Calculated properties

Compound & Symmetry & System & Method & Remark & Result \\
\hline
CH$_3$C(CH)(CH$_3$)NH$_2$ adsorbed on the Co(0001) surface & - & - & r2SCAN+rVV10//rev-vdW-DF2 & the same calculation in rev-vdW-DF2 missed its lab check & formation energy (against CH4(g), NH3(g) and H2(g)) 2.85 eV \\
EI fragmentation Ru(CO)$_2$(N$_2$) + e⁻ → [CO]⁺ + Ru(CO)(N$_2$) + 2e⁻ (gas phase) & - & - & ωB97M-V//ωB97X-D3(BJ) & not checked against measurements & thermochemical threshold energy at 0 K 15.75 eV \\
non-crystalline HfAl$_2$O$_5$ & - & reaction Al-O + NH3 → Al-NH2 + H-O of one molecule with one Al-O bond, lowest among the bonds of this kind examined & PBE0-D3(BJ) on r2SCAN+rVV10 geometries & the same calculation in r2SCAN+rVV10 missed its lab check on reaction energies; a learned potential made the glass; the search is unsure in glasses with a metal; includes a lasting rearrangement of the glass & reaction energy (from the free gas and the empty glass, negative if favourable) -0.17 eV \\
amorphous multicomponent oxide with In, Ga and Zn cations in a mole ratio of 3:1:1 & - & O atom (neighbours In at 2.09 Å (which has 5 O), In at 2.17 Å (5 O), In at 2.19 Å (5 O); 2.44 Å from the defect) at an O vacancy (charge +2; the missing O was bonded to 4 In; nearest metals In at 2.3 Å, In at 2.4 Å, In at 2.5 Å, In at 2.6 Å and In at 3.6 Å) & LAK with a full core hole on r2SCAN geometries & such values missed their lab check; a learned potential made the glass & shift of the onset of the O K-edge absorption (relative to the same atom without the defect) -0.33 eV; shift of the centroid of the O K-edge absorption (relative to the same atom without the defect) -0.28 eV \\
hydrolytic cleavage of the silicon–nitrogen bond of the SiCN model compound Si(CH$_3$)(NH$_2$)$_2$-NHSiH$_3$ facilitated by aqueous H$_3$PO$_4$ & - & 1 M etchant, 3 more waters treated explicitly, associative channel & r2SCAN-D4/SMD//B3LYP-D4 & this method missed its lab check & Gibbs energy of the reactant complex relative to the separated reactants (25 °C) -22.1 kJ/mol; Gibbs energy of the first transition state relative to the separated reactants (Si-O forms, 25 °C) 15.2 kJ/mol; Gibbs energy of the first intermediate relative to the separated reactants (adduct, 25 °C) -15.3 kJ/mol; Gibbs energy of the second transition state relative to the separated reactants (2 H transfers, 25 °C) -12.5 kJ/mol; Gibbs energy of the second intermediate relative to the separated reactants (adduct, 25 °C) -60.2 kJ/mol; Gibbs energy of the third transition state relative to the separated reactants (H transfer, 25 °C) -30.9 kJ/mol \\
bare W(110) & - & reaction Mo(C6H6)2 → C12H11Mo* + H* (by C-H scission) at a full inhibitor layer of aniline (bound by aniline → C6H6N* + ½ H2; 2.0 per nm²), less one molecule per cell,, 1.48 nm² cell & r2SCAN+rVV10 & an unconfirmed saddle & Bader charge of the reacting W atom at the transition state 0.30 e; Bader charge of the reacting C atom at the transition state -0.43 e; Bader charge of the reacting H atom at the transition state -0.15 e \\
polar orthorhombic (Pca21) ZrO2 with Y on 6.25% of the cation sites and compensating vacancies on 1.56% of the O sites & - & (001) film at -2% biaxial strain, one quasi-random Zr30Y2O63 cell & r2SCAN+rVV10 & not checked against measurements & lattice constant a 5.175 Å; lattice constant b 4.975 Å; lattice constant c 5.182 Å \\
hydroxylated (-111) surface of monoclinic ZrO$_2$ with 4.5 bridging OH groups per nm² & - & N atom (in C12H33HfN4; bonded to 2 C and Hf, and to Zr of the surface) of reacted Hf(NEtMe)4 (turned into C12H33HfN4 (with H from the slab, on O and Zr)), adsorbed at an areal density of 0.75/nm² & PBEsol ΔSCF on r2SCAN+rVV10 geometries & its lab check passed, but had no case like this; other products may be lower & core-level N 1s binding energy (from the vacuum level of the adsorbate-free surface, calibrated to one measured line) 402.68 eV \\
O interstitial at the Σ3 (112)[1-10] symmetric tilt grain boundary of CsCl-type NiAl & - & boundary loaded with 1.24 solute atoms per nm² & PBEsol + Landauer transport & the same calculation in r2SCAN missed its lab check on pure metals' clean boundaries & specific resistance added to the clean boundary's 0.122 fΩ m²; specific resistance 0.402 fΩ m²; mean electron reflection probability 29.7 %; Landauer conductance per area 0.7386 ×10¹⁵ S/m² \\
H-transfer step from adsorbed CHC to the Ru(0001) surface, CHC* → C2* + H* & - & - & rev-vdW-DF2 & not checked against measurements & reaction energy (each species adsorbed separately) 0.48 eV \\
amorphous HfO$_2$ with 6.7 OH/nm² & - & trichloro(propyl)silane adsorbed, in-plane cell area 1.19 nm² & r2SCAN+rVV10 & includes a rearrangement of the surface; one patch of a glass that a learned potential made & change in the cell's dipole moment on adsorption (positive if its positive end points outward) -0.44 e Å; zero-point correction to the adsorption energy 0.04 eV \\
isolated Zn⁰–La⁰ atom pair & - & lowest-energy state found, zero impact parameter, as a function of c.m. collision energy & scalar-relativistic CCSD(T) & not checked against measurements & distance of closest approach (at 10 eV) 1.744 Å; distance of closest approach (at 30 eV) 1.437 Å; distance of closest approach (at 100 eV) 1.127 Å; distance of closest approach (at 300 eV) 0.885 Å; distance of closest approach (at 1000 eV) 0.651 Å; distance of closest approach (at 3000 eV) 0.4635 Å \\
Si (elemental silicon) & Fd-3m & interstitial Cu atom at an intrinsic stacking fault (ISF) on (111), charge state +1 & PBEsol on rescaled r2SCAN geometries (VASP) & not checked against measurements & segregation energy (on the lowest site in the fault, negative if bound) 0.009 eV \\
the gas-phase oxidative addition PtCl2(CO) + CH4 → PtH(CH3)Cl2(CO) & - & - & CCSD(T)//ωB97X-D3(BJ) & the same calculation in ωB97M-V missed its lab check on transition metals' reaction enthalpies; a species has a lower, rearranged form & reaction enthalpy at 298 K 27.2 kJ/mol \\
monoclinic (P21/c) ZrO2 with Co on 3.12% of the cation sites and compensating vacancies on 1.56% of the O sites & - & stress-free, one quasi-random Zr31CoO63 cell & HSE06 on r2SCAN+rVV10 geometries & not checked against measurements & energy relative to the polar Pca21 phase -63.9 meV per formula unit \\
amorphous oxide of In and Ga in the atomic ratio 3:1 & - & Ga atom (bonded to 5 O; to 4 O without the defect; 3.59 Å from the defect) at an O vacancy holding one H (charge -1; as H on metal; the missing O was bonded to 2 In and 1 Ga; nearest metals In at 2.0 Å, In at 2.0 Å, In at 3.4 Å, In at 3.4 Å and In at 3.5 Å) & r²SCAN & such values missed their lab check; a learned potential made the glass; metals trap two of the electrons, and in HSE06 such forms are almost never as stable as charge +1 & quadrupole coupling C_Q of ⁷¹Ga -5.4 MHz; field-gradient asymmetry η 0.60 \\